compound, case, functional, total net spin on carbon atoms [electrons], total net spin on osmium atoms [electrons], total net spin on silicon atoms [electrons]
4H-SiC, "substitutional Os impurity at the Si site, 4H host, nearly Cs-symmetric S = 1/2 center at the silicon k site, net charge +1", r²SCAN on HSE06 geometries, 0.23, 0.61, 0.17